Calculated properties

r2SCAN predicts that near-interfacial V_O defect with one S atom added, a-Al2O3 on a-InGaZnO4 (at a depth of 0.7 Å in amorphous InGaZnO4 from interface 2) (remark: one site in one model; one charge is only metastable; the glass itself may hold the carrier; includes a wider rearrangement of the stack; an unsure charge correction; the same calculation in HSE06 missed its lab check) has a transition level above valence band of amorphous InGaZnO4 (+4/+3) of 2.32 eV.

TASK gives near-interface oxygen vacancy in a-SiO2/a-InGaZnO4 (at a depth of 2.2 Å in amorphous InGaZnO4 from interface 2) (remark: one site in one model; the glass itself may hold the carrier; the defect moves or rebonds away from this site; an unsure charge correction; a lower structure may be missing; the same calculation in HSE06 missed its lab check) a transition level above valence band of amorphous InGaZnO4 (+2/0) of 2.05 eV.

HISS predicts that near-interface oxygen vacancy in a-HfO2/a-InGaZnO4 (at a depth of 0.0 Å in amorphous HfO2 from interface 1) (remark: one site in one model; a metastable level in HSE06; includes a wider rearrangement of the stack; the same calculation in HSE06 missed its lab check) has a transition level above valence band of amorphous InGaZnO4 (+1/0) of 3.29 eV.